r2SCAN predicts that Mg4SiS6 (Cc, No. 9) (remark: signs depend on the cell's orientation) has a piezoelectric matrix element e31 (stress-charge form) of -0.32 C/m², a piezoelectric matrix element e32 (stress-charge form) of -0.24 C/m², a piezoelectric matrix element e33 (stress-charge form) of 0.21 C/m² and a piezoelectric matrix element e35 (stress-charge form) of 0.03 C/m².
r2SCAN gives half-Heusler TiPtGe (F-43m) (remark: signs depend on the cell's orientation) a piezoelectric matrix element e14 (stress-charge form) of 0.00 C/m².